First-principles data

When a cadmium atom occupying a copper lattice site in delafossite LaCuO$_{2}$ (R$\bar{3}$m) (25% Cd) is calculated with HSE12 (remark: doubtful: the cell may not be fully relaxed), the calculated largest energy gap near the Fermi level is 2.062 eV and the calculated energy of the lowest unoccupied state relative to the highest occupied state is 0.534 eV.